Computed values

* HfZrO$_{4}$ in Pc, No. 7, N–Y complex (N$_{\mathrm{O}}$–Y$_{\mathrm{Zr}}$), ferroelectric orthorhombic phase with alternating (001) planes of Hf and Zr, q = 0, at the O site neighboring 2 Hf at 2.04–2.13 Å and 1 Zr at 2.17 Å: DFT (r2SCAN) (remark: such values missed their lab check, which had only other elements) defect-induced change in the 3d binding energy of one zirconium atom 3.1 Å from the center of the defect (initial-state model, relative to the perfect crystal) -0.20 eV